Computed values

Task: estimate the r2SCAN+rVV10 result for a free-standing (100) film of 6 cation layers cut from polar orthorhombic (Pca21) ZrO2 (polar axis c, 1×2 cell, bare, doped with 1 Al for Zr and 1 interstitial H per 51 Å² cell, dopants in the second cation layer) (remark: not checked against measurements; the doped film is only metastable; the k-mesh can miss a band edge).
Answer: ionization energy of the surface near the dopants 7.28 eV, ionization energy (IE) on the side opposite the dopants 7.58 eV, dopant-side electron affinity 3.41 eV, electron affinity (E_vac − E_C), far face 3.72 eV and calculated electronic band gap (counting any surface states) 3.87 eV